DFT results

At the PBEsol+D3(BJ) level, CaSn2Ge2O9 [C2] (remark: doubtful: it includes the strain energy of another functional's geometry) shows a mixing energy relative to CaGe4O9 and CaSn4O9 in the C2 structure of 36.36 meV per atom.